Simulation summary

1. heavily doped AlSb (F-43m) with 3.12% substitution of Al by Cd ([Cd] = 5.4×10²⁰ cm⁻³), ordered array of neutral impurities with -43m local symmetry, at the pure host's r2SCAN+rVV10 lattice parameters: r²SCAN (remark: not checked against measurements) mean nearest-neighbor distance of Cd 2.761 Å, displacement of Cd from the lattice site 0.00 Å, mean nearest-neighbor distance of the replaced atom in the undoped host 2.667 Å